First-principles data

r2SCAN on r2SCAN+rVV10 geometries run on Si-terminated bare CoSi₂(111) surface (outermost trilayer Si-Co-Si), surface Si atom (bonded to 3 Co and 3 Si, and to Cl of the adsorbate; level with the adsorbate-free surface's top heavy atom) beside reacted SiH2Cl2 (split into ClH2Si (on Co and Si) and Cl (on Co and Si)), coverage 0.91 per nm² (remark: other products may be lower) finished: Bader charge of Si (ground state) = 0.98 e, Bader charge of Si (with the core hole, counting its charge) = 0.01 e
r²SCAN run on 4H-SiC, (Hᵢ–C_Si) defect complex, 4H polytype, charge -1, on the Si site with 4 C at 1.88 to 1.89 Å, atom: Si with 4 C at 1.78 to 1.92 Å, 2.6 Å from the defect finished: Bader charge of Si (ground state) = 2.75 e, change in the Bader charge of Si (from the perfect crystal) = 0.02 e
r2SCAN on r2SCAN+rVV10 geometries run on α-cristobalite SiO₂(101) surface with 4.9 F atoms per nm², surface Si atom (bonded to F and 3 O, and to N of the adsorbate; 1.2 Å below the adsorbate-free surface's top heavy atom) beside intact adsorbed SiMe3(NMe2), coverage 0.61 per nm² finished: Bader charge of Si (ground state) = 3.23 e, Bader charge of Si (with the core hole, counting its charge) = 3.36 e
r2SCAN on r2SCAN+rVV10 geometries run on bare Si(100), with buckled dimers (p(2×2)), Si atom (bonded to H and 3 C) of intact adsorbed SiHMe3, coverage 0.85 per nm² (remark: less sure, as electrons probably drifted into a level that the hole pulls down) finished: Bader charge of Si (with the core hole, counting its charge) = 1.66 e, adsorbate's gain of Bader electrons with the core hole (which overstates the charge transfer) = 0.29
r2SCAN on r2SCAN+rVV10 geometries run on bare β-Si3N4(10-10), surface Si atom (bonded to 3 N, and to Cl of the adsorbate; 0.4 Å above the adsorbate-free surface's top heavy atom; Si-N 1.71 to 1.72 Å, Si-adsorbate Cl 2.06 Å; one of 2 alike) beside reacted HfCl4 (split into Cl2Hf (on N and Si) and 2 × Cl (on Si)), coverage 0.76 per nm² (remark: other products may be lower) finished: Bader charge of Si (ground state) = 3.05 e, Bader charge of Si (with the core hole, counting its charge) = 2.91 e, range of the initial-state Si 2p3/2 shifts over the like atoms (highest less lowest) = 0.18 eV
r²SCAN run on sinoite (Si₂N₂O), (Vac_O–C_N) defect complex, charge -1, atom: Si with 1 C at 1.76 Å and 2 N at 1.77 to 1.79 Å, 1.4 Å from the defect finished: Bader charge of Si (ground state) = 2.38 e, change in the Bader charge of Si (from the perfect crystal) = -0.75 e
r2SCAN on r2SCAN+rVV10 geometries run on hydroxylated m-HfO₂(-111) with terminal and bridging OH coverages of 2.3 and 2.3 nm⁻², Si atom (bonded to 3 C and Cl) of intact adsorbed SiMe3Cl, coverage 0.76 per nm² (remark: at best metastable, as a reacted form is lower) finished: Bader charge of Si (ground state) = 2.79 e, Bader charge of Si (with the core hole, counting its charge) = 1.86 e, adsorbate's gain of Bader electrons with the core hole (which overstates the charge transfer) = 0.10
r2SCAN on r2SCAN+rVV10 geometries run on Si₀.₅Ge₀.₅(100) with all dimers as OH–Si–Ge–H, alternating in orientation along the row, surface Si atom (bonded to O, Si and 2 Ge; 1.6 Å below the surface's top heavy atom; one of 2 alike) (remark: one random arrangement of the alloy) finished: Bader charge of Si (ground state) = 1.06 e, Bader charge of Si (with the core hole, counting its charge) = 0.18 e